First-principles data

NaScS2(11-20) surface [R-3m, #166], 3.7 Å film; GGA-PBEsol; surface energy σ: 0.6 J m⁻²